compound, space group, functional, a-axis length [Å], c-axis lattice parameter [Å]
Ba2RuCrO6, I4/mmm, PBE+U, 5.671, 8.114